Simulation summary

interstitial hydrogen near the interface between amorphous HfO2 and the underlying amorphous InGa3Zn2O8, 1.1 Å from interface 1 in a-InGa3Zn2O8, bonded to 1 O for q = +1 and to 2 Zn for q = -1 by hybrid DFT (HSE06) (remark: one site in one model; one charge is only metastable; this method missed its lab check) => (+1/-1) charge transition level above the VBM of amorphous InGa3Zn2O8 3.87 eV, (+1/-1) charge transition level below the CBM of amorphous InGa3Zn2O8 -1.01 eV, (+1/-1) charge transition level above the VBM of amorphous HfO2 3.34 eV, (+1/-1) charge transition level below the CBM of amorphous HfO2 2.21 eV
interstitial oxygen near the interface between amorphous Al2O3 and the underlying amorphous InGa3Zn2O8, distance to interface 2 = 1.6 Å, in a-InGa3Zn2O8, CN(O) = 1 at q = +2, CN(Ga) = 2 and CN(Zn) = 1 at q = -2 by TASK (remark: one site in one model; the glass itself may hold the carrier; includes a wider rearrangement of the stack; the same calculation in HSE06 missed its lab check) => (0/-2) charge transition level above the VBM of amorphous InGa3Zn2O8 0.79 eV